Computed values

Q: What does r2SCANh give for Ag4Ga3Cr(SO4)8 in C2/m?
A: The E_form is -1.5 eV per atom.

Q: What does r²SCAN give for Cd2TeSe in P-4m2?
A: The bulk modulus B0 is 45 GPa.

Task: estimate the r²SCAN result for La3Mg4Rh4 in Immm.
Answer: bulk modulus B0 75 GPa

Q: What does r2SCAN+U give for Li2CoW2O8 in P-1?
A: The ρ is 6.95 g/cm3 and the ΔE vs. competing phases is -9 meV atom⁻¹.

Task: estimate the the study of a defect (r2SCAN, against HSE06's band edges) result for the Cr_Y defect in Ba2Y2O5 in C2/m.
Answer: formation energy of the defect with the Fermi level at mid-gap, under growth conditions that favour it 1.52 eV

Task: estimate the r²SCAN result for Y2Sc2Ga2O in I4/mmm.
Answer: theoretical energy gap 0.0 eV

Q: What does HSE give for LaCu3Se3 in P-31m?
A: The theoretical energy gap is 1.8 eV.

Q: What does r2SCAN+rVV10 give for Mg4CoIn7Sn4As16 in I-4?
A: The shear modulus μ is 22 GPa and the Young's modulus E is 58 GPa.

Task: estimate the r²SCAN result for Sc2AgSe in Cmcm.
Answer: ρ 5.56 g/cm3, ΔE vs. competing phases 38 meV atom⁻¹, cohesive energy per atom 4.37 eV per atom and DOS at EF 0.52 per eV per atom

Task: estimate the r²SCAN result for the (1 1 1) surface of BaPtGe3 in I4mm.
Answer: γ_surf 0.8 J m-2

Task: estimate the r²SCAN result for the (1 0 1) surface of Sr4In2N in I41/amd.
Answer: γ_surf 0.6 J m-2

Q: What does r²SCAN give for CaTiPd6 in P4/mmm?
A: The E_form is -0.6 eV per atom.

Task: estimate the the study of a defect (r2SCAN, against HSE06's band edges) result for vanadium incorporated on the Ge sublattice in Cu2CdGeSe2S2 in C2.
Answer: formation energy of the defect with the Fermi level at mid-gap, under growth conditions that favour it 1.13 eV

Task: estimate the r2SCAN+rVV10 result for Ti(NO3)4 in P21/c.
Answer: E_form -0.8 eV per atom

Q: What does r2SCAN+rVV10 give for Ba3Zn3(TeO6)(PO4)2 in P321?
A: The energy of the self-trapped hole level above the valence band maximum is 1.69 eV and the self-trapped hole (STH) binding energy is 0.60 eV.

Q: What does HSE give for gurimite (barium orthovanadate)?
A: The net spin moment is 0.0 μB/atom.